DFT results

crystal, symmetry, case, theory, remark, result
Sr2AuSb, Amm2, -, PBEsol, -, frequency of the lowest Γ-point optical mode (negative values denote imaginary frequencies) 54.89 cm-1
L12 TiPd3, -, +1.5% uniaxial strain parallel to [111], MEAM (force field), -, frequency of the lowest Γ-point optical mode (negative values denote imaginary frequencies) 129.5 cm-1
Cd3ZnTe4, Amm2, "+3% [100] uniaxial strain, lateral dimensions fixed", PBE0-1/3, -, frequency of the lowest Γ-point optical mode (negative values denote imaginary frequencies) 34.37 cm-1
CsNa2Bi, Pmmn, at 6 gigapascals, optB88-vdW, doubtful: the result may have an error that comes from the set-up or the analysis, frequency of the lowest Γ-point optical mode (negative values denote imaginary frequencies) 81.42 cm-1
Ca3Sc4O9, R-3, -, HSE06, -, frequency of the lowest Γ-point optical mode (negative values denote imaginary frequencies) -218.6 cm-1
Al4NPAs2, P-42m, (001) in-plane biaxial strain of -1%, HSE06, -, frequency of the lowest Γ-point optical mode (negative values denote imaginary frequencies) 114.1 cm-1
Hf2S3, R-3m, -, rVV10, -, frequency of the lowest Γ-point optical mode (negative values denote imaginary frequencies) 70.08 cm-1
MgCu, P4/mmm, in the MgNi lattice, r²SCAN, -, frequency of the lowest Γ-point optical mode (negative values denote imaginary frequencies) 282.6 cm-1
Zr3TiS8, R-3m, at 4 gigapascals, rVV10, -, frequency of the lowest Γ-point optical mode (negative values denote imaginary frequencies) 43.53 cm-1
barium pyrophosphate, C2/m, in the Sr2P2O7 lattice, PBEsol, -, "frequency of the lowest Γ-point optical mode (negative values denote imaginary frequencies) -96.40 cm-1; average ε_∞ 3.042; n_avg (long-wavelength limit, mean over directions) 1.744"
Au2Al, P21/m, -, r²SCAN, -, frequency of the lowest Γ-point optical mode (negative values denote imaginary frequencies) 54.67 cm-1
SrCa3S4, P4/mmm, -0.75% uniaxial strain parallel to [110], PBEsol, -, "frequency of the lowest Γ-point optical mode (negative values denote imaginary frequencies) 72.55 cm-1; average ε_∞ 5.127; n_avg (long-wavelength limit, mean over directions) 2.264"
Na3N, Pm-3m, -, HISS, -, frequency of the lowest Γ-point optical mode (negative values denote imaginary frequencies) 106.6 cm-1
RbKAuAs, P21/m, -, PBEsol, -, frequency of the lowest Γ-point optical mode (negative values denote imaginary frequencies) 43.56 cm-1
Ag2Au, I4/mmm, (001) in-plane biaxial strain of +1%, PBEsol, -, frequency of the lowest Γ-point optical mode (negative values denote imaginary frequencies) 88.02 cm-1
RuWO5, Amm2, -, PET-MAD-S 1.6 (machine-learned potential), -, frequency of the lowest Γ-point optical mode (negative values denote imaginary frequencies) 75.14 cm-1